First-principles data

compound, symmetry, theory, computed lowest direct bandgap [eV]
CsKS, P4/nmm, HSE, 3.272